First-principles data

monoclinic HfO2 (#14), B interstitial defect, charge -2, spin 1/2, about C1 symmetry, nucleus: Hf with 7 O at 2.12 to 2.34 Å and 1 B at 2.26 Å, 2.26 Å from the atom with the most spin | DD-PBE0 on HSE06 geometries (remark: hardly checked against measurements for such a metal; this charge is never the stable one; the orbital term is left out, and may be large; the isotropic part lacks core polarization) | isotropic hyperfine coupling constant of ¹⁷⁷Hf: 11.6 MHz | ¹⁷⁷Hf anisotropic hyperfine parameter b (A∥ = a + 2b): 2.67 MHz